Calculated properties

1. RbBaP (F-43m): DFT (PBEsol) (remark: without LO-TO splitting) top optical phonon 168 cm-1
2. AgBiOSe (P4/nmm): r2SCAN meta-GGA energy of formation -0.73 eV/atom